Calculated properties

| formula | symmetry | system | functional | remark | result |
|---|---|---|---|---|---|
| Li3Cu | #221 | - | SevenNet-0 (machine-learned potential) | - | formation energy 0.0 eV/atom |
| Cs4PF | #31 | +3% biaxial strain in the (001) plane | GGA-PBEsol | - | cell length a 5.848 angstrom; lattice constant b 8.935 angstrom; c 10.49 angstrom; density ρ 3.525 g/cm³; average distance from each atom to its closest neighbor 3.072 angstrom; min. P–1NN distance 3.455 angstrom |
| Sc3AlN4 | P-43m | - | GGA-PBEsol | without LO-TO splitting | ω_max(Γ) 626 cm^-1 |
| Cs2BiSbTe4 | #12 | - | GGA-PBEsol | without LO-TO splitting | ω_max(Γ) 142 cm^-1 |
| HfSnO4 | #13 | -1.2% biaxial strain in the (010) plane | HSE06@PBE | - | calculated minimum direct energy gap 4.975 eV |
| In3AlGa2P3As3 | #157 | +0.5% biaxial strain in the (0001) plane | PET-OMAD-S (machine-learned potential) | - | atomic volume 24 Å³/atom |
| AlB2N2P | Cm | -0.5% uniaxial strain along [001] | PET-MAD-S 1.6+D3(BJ) (machine-learned potential) | without LO-TO splitting | ω_max(Γ) 1403 cm^-1 |
| NbSSe | #187 | +1.5% biaxial strain in the (0001) plane | PBE+D3(BJ) | - | atomic volume 20 Å³/atom |